According to RPBE, HfZrMn4 in P63mc (no spin) has a DOS within ~0.4 eV of E$_{F}$ of 1.344 states/eV per atom.
According to PBEsol, LiCo6P4 in P-6m2 has a DOS within ~0.4 eV of E$_{F}$ of 0.593 states/eV per atom.
According to optB88-vdW, MoRe$_{2}$Te$_{8}$W in Pm (at 3 gigapascals) has a DOS within ~0.4 eV of E$_{F}$ of 0.409 states/eV per atom.
According to vdW-DF, La2YTi3O9 in P-3m1 (at 2 GPa) has a DOS within ~0.4 eV of E$_{F}$ of 0.432 states/eV per atom.
According to PBEsol, violarite (FeNi$_{2}$S$_{4}$) (-0.5% equibiaxial strain in (110)) has a DOS within ~0.4 eV of E$_{F}$ of 0.540 states/eV per atom, an elastic strain energy of 0.524 meV per atom and an avg. in-plane stress (+ = tension) of -1.066 GPa.
At the rev-vdW-DF2 level, S$_{3}$SeTe$_{4}$Zr$_{4}$ in P3m1 shows a DOS within ~0.4 eV of E$_{F}$ of 0.245 states/eV per atom.
At the optB88-vdW level, Se$_{7}$Ta$_{2}$TeW$_{2}$ in Pm shows a DOS within ~0.4 eV of E$_{F}$ of 0.459 states/eV per atom.
According to AM05, CN$_{2}$NbTa$_{2}$ in Ima2 has a DOS within ~0.4 eV of E$_{F}$ of 0.233 states/eV per atom.
According to r2SCAN, CrMo$_{2}$N$_{6}$Ta$_{3}$ in P3m1 (+1% equibiaxial strain in (0001)) has a DOS within ~0.4 eV of E$_{F}$ of 0.433 states/eV per atom.
At the rSCAN level, N$_{6}$Ta$_{3}$Ti$_{2}$W in P3 (ε$_{biax}$ = +2.4% in the (0001) plane, all other strains zero) shows a DOS within ~0.4 eV of E$_{F}$ of 0.144 states/eV per atom.
According to r²SCAN+rVV10, CHfMo$_{5}$N$_{5}$ in P3m1 has a DOS within ~0.4 eV of E$_{F}$ of 0.393 states/eV per atom.
According to LDA, CCr$_{2}$N in R$\bar{3}$m (antiferromagnetic order between adjacent (11$\bar{2}$0) planes) has a DOS within ~0.4 eV of E$_{F}$ of 0.897 states/eV per atom, a maximum site-projected spin moment of 1.370 Bohr magnetons and an energy relative to the FM-initialized state of 30.46 meV per Cr atom.